Computed values

Calculations on monoclinic NbMnSe$_{5}$ (space group P2$_{1}$/m) with r²SCAN+rVV10 (remark: not the ground state) yield an E$_{f}$ of -0.75 eV atom⁻¹. With PBEsol, we obtain for monoclinic Li$_{4}$Sr$_{4}$As$_{3}$P (space group Pm) (at 1 GPa) a calculated minimum direct band gap of 0.956 eV. With HSE12+SOC, we obtain for C4H12Br6O4Ta2 (space group P-1) (at 0.5 GPa) a calculated minimum direct band gap of 3.938 eV. With r2SCAN, we obtain for orthorhombic WMo$_{3}$CrC$_{5}$ (space group Amm2) an E$_{f}$ of -0.11 eV atom⁻¹. With HSE06, we obtain for monoclinic Sr$_{2}$Fe$_{2}$BiSbN (space group Cm) a calculated bandgap energy of 0.00 eV. Calculations on L10 TiRh (+1% equibiaxial strain in (001)) with r²SCAN+rVV10 yield an electronic DOS in a window of about ±0.2 eV centered on the Fermi energy of 1.196 states/eV per atom, an average v$_{F}$ of 3.624 10⁵ m/s and an average of the two in-plane principal stresses (tension taken as positive) of 1.847 GPa. Calculations on trigonal TiReS$_{4}$ (space group P$\bar{3}$m1) with LDA (remark: doubtful: it includes the strain energy of another functional's geometry) yield an E$_{f}$ of -0.89 eV atom⁻¹. With HSE06+D3(BJ), we obtain for CH6F6N3As (space group R-3m) a lowest optical phonon frequency at Γ (imaginary shown as negative) of 40.95 1/cm. With PBEsol, we obtain for tetragonal Fe$_{5}$GaPb$_{2}$ (space group I4/mmm) an elastic stiffness coefficient c$_{11}$ of 204.9 GPa, an elastic stiffness coefficient c$_{12}$ of 76.55 GPa, an elastic stiffness coefficient c$_{13}$ of 99.13 GPa, an elastic stiffness coefficient c$_{33}$ of 138.3 GPa, an elastic stiffness coefficient c$_{44}$ of 58.33 GPa and a ν$_{VRH}$ of 0.334. With PBEsol, we obtain for cubic Au$_{2}$Si (space group Fm$\bar{3}$m) a bulk elastic modulus of 139 GPa. Calculations on cubic TiRu$_{3}$ (space group Pm$\bar{3}$m) with r2SCAN yield a bulk elastic modulus of 268 GPa. With r2SCAN, we obtain for orthorhombic SrScAgTe$_{3}$ (space group Cmcm) a hole conductivity effective mass (directional harmonic mean) of 0.306 m₀, an isotropic shear modulus μ (Hill approximation) of 16.31 GPa, a VRH-averaged elastic modulus E of 43.25 GPa, a relative energy vs. the P21/m polymorph of 34.14 meV atom⁻¹ and a ν$_{VRH}$ of 0.326. With revTPSS, we obtain for full-Heusler Co$_{2}$FeGe an atomic volume of 11.4 Å³ per atom. With PBEsol+SOC, we obtain for tetragonal TaMnPd$_{6}$ (space group P4/mmm) (at 10 GPa) an electronic DOS in a window of about ±0.2 eV centered on the Fermi energy of 0.319 states/eV per atom, a maximum atom-resolved spin moment of 3.874 μB and a magnitude of the largest atomic orbital magnetic moment of 0.019 μB. With r2SCAN, we obtain for monoclinic Rh$_{4}$CuNiAl$_{6}$ (space group C2/m) a bulk elastic modulus of 190 GPa. Calculations on B2 RhGa (space group Pm$\bar{3}$m) with GAM yield a calculated bandgap energy of 0.00 eV. With GAM, we obtain for HfGe2Si3N8 (space group Cc) (remark: doubtful) a hole conductivity effective mass (directional harmonic mean) of 1.904 m₀. With r2SCAN, we obtain for tetragonal Zr$_{4}$HfC$_{4}$ (space group I4/m) an atomic volume of 14.5 Å³ per atom. Calculations on orthorhombic PdSiTe (space group Pca2$_{1}$) (+3% equibiaxial strain in (100)) with r2SCAN yield an a-axis lattice constant of 6.102 Å, a cell length b of 6.512 Å, a lattice constant c of 6.370 Å, a crystal density of 6.878 g cm⁻³, a ⟨d$_{NN}$⟩ of 2.506 Å and a min. Te–1NN distance of 2.628 Å. Calculations on orthorhombic SrBiCuS$_{2}$Se (space group Cmcm) with PBEsol yield an E$_{f}$ of -0.91 eV atom⁻¹. With mBEEF, we obtain for Sc2InS (space group R3m) an E$_{f}$ of -1.22 eV atom⁻¹. Calculations on monoclinic NiGeF$_{4}$ (space group C2/c) (at 3 GPa) with HISS yield a net magnetic moment μ of 0.33 Bohr magnetons per atom. With SevenNet-0 (machine-learned potential), we obtain for monoclinic Zr$_{2}$PdSi$_{2}$ (space group C2/m) an atomic volume of 17.4 Å³ per atom. With PBEsol, we obtain for tetragonal TiCu$_{4}$ (space group I4/m) (+1.5% equibiaxial strain in (001)) an atomic volume of 12.3 Å³ per atom. With SevenNet-0 (machine-learned potential), we obtain for cubic Hf$_{3}$NbAl$_{12}$ (space group Im$\bar{3}$m) a lowest optical phonon frequency at Γ (imaginary shown as negative) of 60.55 1/cm. Calculations on monoclinic CsAg$_{2}$AuS$_{2}$ (space group C2/c) with MACE-MPA-0 (machine-learned potential) yield an E$_{f}$ of -0.49 eV atom⁻¹. Calculations on cubic Mo$_{7}$Co (space group Im$\bar{3}$m) with PET-OMat-S (machine-learned potential) yield a bulk elastic modulus of 235 GPa. With r²SCAN+rVV10, we obtain for trigonal CuZnO$_{2}$ (space group P3m1) (under uniaxial strain of +2% in the [1$\bar{1}$00] direction) a calculated bandgap energy of 0.00 eV. Calculations on Ba2YLuAu2Te6 (space group C2/m) with PBEsol yield a ⟨d$_{NN}$⟩ (Y site, 6-fold coordination) of 3.090 Å. With PBEsol, we obtain for trigonal Hf$_{3}$CoNi$_{2}$Si$_{3}$ (space group P3m1) (under uniaxial strain of +3% in the [0001] direction) an atomic volume of 16.1 Å³ per atom. Calculations on cubic MnCo$_{2}$Pb (space group Fm$\bar{3}$m) (under uniaxial strain of +1.5% in the [001] direction, other dimensions fixed) with r2SCAN yield a net magnetic moment μ of 1.41 Bohr magnetons per atom. Calculations on cubic Rb$_{3}$SF (space group Pm$\bar{3}$m) with PBEsol yield a calculated minimum direct band gap of 2.074 eV.